Simulation summary

rhombohedral Na₂Li₂SrP₂ in R-3m
functional: PBEsol+D3(BJ)
directionally averaged hole effective mass (harmonic mean): 0.388 m₀

ScCd2 in P6/mmm, on the lattice of YCd2
functional: DFT-PBEsol
D(E) averaged from about 0.2 eV below to about 0.2 eV above EF: 0.886 states/eV per atom
Fermi-surface average of vF: 4.336 10⁵ m/s
direction-averaged Drude plasma frequency: 5.011 eV
in-plane Drude plasma frequency: 4.452 eV
c-axis Drude plasma frequency: 5.975 eV
⟨ρλ⟩ (orientational average): 10.40 10⁻¹⁶ Ω m²

tetragonal LaCoAl₆ in P4/mmm
functional: DFT-PBEsol
B0: 91 GPa

BaMg2AgZn in I4mm
functional: AM05
theoretical energy gap: 0.00 eV

hexagonal HgCdSSe in P6₃mc
functional: BEEF-vdW
mean atomic volume: 29.2 Å3/atom

AgGaSe2 in R-3m, on the lattice of AgInSe2
functional: DFT-PBEsol
lowest zone-center optical phonon frequency (negative if imaginary): -29.51 cm-1

CdBe2S2Se in C222
functional: GLLB-SC
remark: doubtful
directionally averaged hole effective mass (harmonic mean): 0.495 m₀

trigonal HgCd₂Zn₃Te₆ in P3m1
functional: evGW@r²SCAN
theoretical lowest direct bandgap: 1.379 eV

HfSH2 in I4mm
functional: PET-OMat-S (machine-learned potential)
mean atomic volume: 11.7 Å3/atom

hexagonal BaAgBi in P-6m2, at the lattice parameters of BaAgSb
functional: DFT-PBEsol
theoretical energy gap: 0.00 eV

wurtzite ZnS in P63mc, +1.5% shear strain between [0001] and [11-20]
functional: PBEsol+D3(BJ)
theoretical energy gap: 2.06 eV
lab value: unstrained ZnS (2H, P63mc): band gap 3.91 eV (2 K, gap at Gamma)

rhombohedral AlBAs₂ in R3m, biaxially strained by -2% in the (0001) plane
functional: TPSS
theoretical lowest direct bandgap: 0.736 eV

tetragonal Cs₂CaMgSb₂ in P-4m2
functional: DFT-PBEsol
low-frequency dielectric constant: 11.9

tetragonal BeAg₂PbTe₄ in I-42m
functional: PET-OMAD-S (machine-learned potential)
heat of formation: -0.07 eV/atom

cubic Mg₄PtAu₃Sb₄ in P-43m
functional: DFT (LDA)
energy relative to the composition-weighted average of MgPtSb and MgAuSb in their F-43m forms: -26.96 meV per atom

Hf2NbN in Cmmm
functional: hybrid DFT (HSE06)
D(E) averaged from about 0.2 eV below to about 0.2 eV above EF: 0.366 states/eV per atom
Fermi-surface average of vF: 4.807 10⁵ m/s

triclinic In₃Ga₃N₂P₂As₂ in P1
functional: PET-MAD-S 1.6 (machine-learned potential)
polycrystalline longitudinal sound velocity: 5.081 km s⁻¹
transverse sound velocity vt of the polycrystalline aggregate: 2.828 km s⁻¹
elastic-constant Debye temperature TD: 345.7 K

rhombohedral BaSrLaRuO₆ in R3
functional: MACE-MPA-0 (machine-learned potential)
remark: not the ground state
GH: 40.16 GPa
Young's modulus (Voigt–Reuss–Hill average): 107.8 GPa
highest Γ-point phonon frequency of the simulation cell: 695.1 cm-1
energy relative to the composition-weighted average of Ba₂LaRuO₆ and Sr₂LaRuO₆ in their R-3 forms: 8.411 meV per atom
ν_VRH: 0.343
polycrystalline longitudinal sound velocity: 5.311 km s⁻¹

Ca6MgCd3InGa in I4mm
functional: DFT-PBEsol
heat of formation: -0.35 eV/atom

trigonal AlBNP in P3m1, biaxially strained by +1.5% in the (0001) plane
functional: HSE12s
theoretical energy gap: 2.16 eV

hexagonal MoPt₃ in P6₃/mmc
functional: DFT (r2SCAN)
D(E) averaged from about 0.2 eV below to about 0.2 eV above EF: 0.670 states/eV per atom

CuV2O6 in P-1, -0.5% uniaxial strain along [001]
functional: hybrid DFT (HSE06)
mean atomic volume: 13.1 Å3/atom

tetragonal FeCo₄Ge₃ in P4/mmm
functional: MACE-MPA-0 (machine-learned potential)
remark: without LO-TO splitting
highest-frequency Γ mode without LO–TO splitting: 233 cm-1

trigonal HfZr₂SnC₄ in P3m1
functional: DFT-PBEsol
elastic-constant Debye temperature TD: 349.1 K